Simulation summary

- Mo3GaC2 (space group P63/mmc): PET-OMAD-S (machine-learned potential) shear modulus (Hill average) 89.52 GPa, Young's modulus (Hill average) 235.5 GPa, elastic constant C11 309.3 GPa, elastic constant C12 146.6 GPa, elastic constant C13 179.7 GPa, elastic constant C33 282.7 GPa
- Bi1 F5 N2 (space group #71), +1.5% biaxial strain parallel to (100): PBEsol0 calculated smallest direct gap 5.377 eV
- intermetallic NbPt2 (space group #227): revTPSS density of states within about 0.2 eV of the Fermi level 1.145 states/eV per atom
- YLu2Au3 (space group P4/mmm): PET-OMAD-S (machine-learned potential) elastic constant C44 36.34 GPa, Poisson's ratio (Hill average) 0.339, longitudinal speed of sound in a polycrystal 3.245 km/s, transverse speed of sound in a polycrystal 1.600 km/s, elastic Debye temperature 192.1 K
- TiMoCo8Al2 (space group P3m1): PBEsol bulk modulus 227 GPa
- intermetallic V2RuIrRh8 (space group #12), [100]–[010] shear strain: +3.6%: mBEEF density of states within about 0.4 eV of the Fermi level 0.879 states/eV per atom
- BaYPb (space group I4/mmm): HSE06 (remark: doubtful: it includes the strain energy of another functional's geometry) energy of formation -0.66 eV per atom
- intermetallic YRu3AlSn (space group #194): optPBE-vdW volume 18.6 Å³ per atom
- intermetallic MnCo3 (space group #123): PBEsol volume 11.0 Å³ per atom
- F1 Lu1 S1 (space group #166), [0001]–[11-20] shear strain: +3.38%: r2SCAN static permittivity 13.6
- 1T-tin(IV) selenide (space group #164), biaxially strained by +1.5% in the (10-10) plane, cell otherwise fixed: LDA hole mass (harmonic mean over directions) 0.430 m_e
- Cs2KRbSe6 (cesium potassium rubidium selenide) (space group #8): PBEsol hole mass (harmonic mean over directions) 1.663 m_e, shear modulus (Hill average) 8.43 GPa, Young's modulus (Hill average) 21.38 GPa, Poisson's ratio (Hill average) 0.269, longitudinal speed of sound in a polycrystal 2.489 km/s
- intermetallic Ca2Pd2GaSn3 (space group #8): r2SCAN density of states within about 0.2 eV of the Fermi level 0.341 states/eV per atom
- Cs2NiRhS4 (space group P2/c), -2% uniaxial strain along [010]: PBEsol density of states within about 0.4 eV of the Fermi level 0.414 states/eV per atom, spin polarisation near the Fermi level 42.43 %, largest spin moment on one atom 0.587 μB, energy relative to the unstrained cell 2.612 meV/atom, uniaxial stress, positive in tension -1.894 GPa
- intermetallic ZrIr2Co (space group #123): mBEEF volume 14.2 Å³ per atom
- C5 Ge3 Si4 (space group #156): LAK calculated band gap 0.00 eV
- In5AlP6 (indium aluminum phosphide) (space group #6), +2.25% biaxial strain parallel to (010): r2SCAN volume 25.5 Å³ per atom
- In2Ga5P7 (indium gallium phosphide) (space group #160): r2SCAN volume 21.8 Å³ per atom
- Rh3Zn2As (rhodium zinc arsenide) (space group #164), same cell size and shape as Rh3Zn2Sb: r2SCAN calculated band gap 0.00 eV
- Mn2Ga3 (space group P-3m1), no spin: r2SCAN density of states within about 0.4 eV of the Fermi level 1.222 states/eV per atom
- intermetallic Ta3Ir4Al (space group #123): MACE-MPA-0 (machine-learned potential) lowest optical phonon at the zone centre (negative if imaginary) 51.18 cm⁻¹
- In1 P1 S6 Sn1 (space group #146): PBEsol energy of formation -0.27 eV per atom
- Cd3 Mg1 Se1 Te3 (space group #160): PBEsol energy of formation -0.55 eV per atom
- ScAl2CNO (space group R-3m): PBEsol energy of formation -1.68 eV per atom